DFT results

low-cristobalite SiO2 (101) facet terminated by single silanols at 4.9/nm², Zr atom (in C6H18N3O3Zr; bonded to 3 N, and to 2 O of the surface) of the adsorbed product of the step O-Zr(NMe2)3* + O3 → O-Zr(NMe2)2(NMeCH2-OOOH)* (earlier: Zr(NMe2)4 binds at O-H and loses NMe2 as HNMe2), areal coverage of 0.61 per square nanometer by HSE06 ΔSCF on r2SCAN+rVV10 geometries (remark: its lab check passed, but had no case like this; its calibration, in a metal, may not carry over; the product may have lower forms; less sure for a transition metal in a compound) -> core-level Zr 3d5/2 binding energy (from the vacuum level of the adsorbate-free surface, calibrated to one measured line) 186.47 eV
monoclinic ZrO2(-111) hydroxylated to 4.5 bridged OH groups/nm², surface Zr atom (bonded to 6 O, and to C of the adsorbate; 1.6 Å below the adsorbate-free surface's top heavy atom) beside intact adsorbed hexafluorobutadiene, areal coverage of 0.75 per square nanometer by HSE06 ΔSCF on r2SCAN+rVV10 geometries (remark: its lab check passed, but had no case like this; its calibration, in a metal, may not carry over; less sure for a transition metal in a compound) -> core-level Zr 3d5/2 binding energy (from the vacuum level of the adsorbate-free surface, calibrated to one measured line) 185.65 eV
(0001)-oriented α-Al2O3 with its surface hydroxylated to 15.3 bridging OH per nm², Zr atom (in a molecule with no bond to the surface; bonded to 3 N and 5 C) of intact adsorbed ZrCp(NMe2)3, areal coverage of 0.73 per square nanometer by HSE06 ΔSCF on r2SCAN+rVV10 geometries (remark: its lab check passed, but had no case like this; its calibration, in a metal, may not carry over; less sure for a transition metal in a compound) -> core-level Zr 3d5/2 binding energy (from the vacuum level of the adsorbate-free surface, calibrated to one measured line) 184.53 eV
hydroxylated anatase TiO2(001) at a terminal OH coverage of 4.7 nm⁻², Zr atom (in C6H18N3Zr; bonded to 3 N, and to 3 O of the surface) of the adsorbed product of the step O-H* + Zr(NMe2)4 → O-Zr(NMe2)3* + HNMe2, areal coverage of 0.78 per square nanometer by r2SCAN ΔSCF on r2SCAN+rVV10 geometries (remark: its lab check passed, but had no case like this; the real surface's full reconstruction is left out; its calibration, in a metal, may not carry over; the product may have lower forms; less sure for a transition metal in a compound) -> core-level Zr 3d5/2 binding energy (from the vacuum level of the adsorbate-free surface, calibrated to one measured line) 186.63 eV
dimerized Si(100) (2×1) fully covered by NH2/H pairs, one per dimer, with the NH2 groups in line along one side of the row, Zr atom (bonded to 4 N, and to N of the surface) of intact adsorbed Zr(NMe2)4, areal coverage of 0.85 per square nanometer by r2SCAN ΔSCF on r2SCAN+rVV10 geometries (remark: its lab check passed, but had no case like this; its calibration, in a metal, may not carry over; less sure for a transition metal in a compound) -> core-level Zr 3d5/2 binding energy (from the vacuum level of the adsorbate-free surface, calibrated to one measured line) 184.24 eV